According to DFT (r2SCAN), K3RuO4 (space group #2) has a D_calc of 3.46 g/cm³ and a cohesive energy of the solid of 4.01 eV/atom.
At the r²SCAN+rVV10 level, Ra2PbSn2S5 (space group #2) shows a total magnetic moment per atom of 0.00 μB/atom.
According to r²SCAN+rVV10, LaThTe2Cl3 (space group P4/nmm) has a D_calc of 6.11 g/cm³, an energy relative to competing phases of 115 meV per atom and a cohesive energy of the solid of 4.93 eV/atom.
According to DFT (r2SCAN), Be2B2O3 (space group I41/amd) has a B0 of 213 GPa.
At the hybrid DFT (HSE06) level, Li2PdI6 (space group #162) shows a calculated minimum direct energy gap of 0.72 eV.
According to DFT (r2SCAN), RbNbO(AsO4)Cl (space group #129) has a formation energy from the elements of -2.13 eV/atom.
At the r²SCAN+U level, LiV8O16 (space group #1) shows a D_calc of 4.64 g/cm³ and an energy relative to competing phases of 39 meV per atom.
At the r²SCAN+U level, cubic perovskite thallium manganese trichloride (space group #221) shows a formation energy from the elements of -1.47 eV/atom.